Calculated properties

At the r2SCAN+rVV10 level, MoO2Cl2 adsorbed on a full inhibitor layer of hexamethyldisilazane (bound by SiMe3(NHSiMe3) + H* → SiC3H9* + SiC3H11N; 2.7 per nm²) on amorphous Al2O3 with 7.2 OH/nm² (1.11 nm² periodic slab model) (remark: one patch of a glass that a learned potential made; the slab has a lower form) shows a shortest distance from the molecule's O to the surface's Al of 2.06 Å, a height of the precursor's Mo above the undisturbed layer's top heavy atom of -0.9 Å and a net Bader charge of the adsorbed molecule of -0.05 e.